{"compound": "Hf4TiSSe9", "space_group": "P3m1", "method": "r2SCAN+D3(BJ)-ATM", "formation enthalpy [eV per atom]": -1.52}
{"compound": "Y3Pt2Au3", "space_group": "P-62m", "method": "SevenNet-0 (machine-learned potential)", "wavenumber of the lowest-lying optical phonon at the Brillouin zone centre (negative if imaginary) [cm⁻¹]": 37.61}